DFT results

compound & method & remark & thermochemical threshold at 0 K [eV] \\
\hline
dissociative (e,2e) reaction of gas-phase CF$_{2}$I leading to neutral CFI and the F⁺ ion & PBE0-D3(BJ)//ωB97X-D3(BJ) & not checked against measurements & 21.74 \\
gas-phase dissociative electron attachment e⁻ + SeH(tBu) → SeH + tBu⁻ & ωB97M-V//ωB97X-D3(BJ) & not checked against measurements & 2.62 \\
reaction InFI(g) + e⁻ → InF⁻(g) + I(g) & r²SCAN-D4//ωB97X-D3(BJ) & not checked against measurements & 0.60 \\
the gas-phase ion-pair formation e⁻ + AlCl2(NH2) → AlCl(NH2)⁺ + Cl⁻ + e⁻ & r²SCAN-D4//ωB97X-D3(BJ) & not checked against measurements & 8.86 \\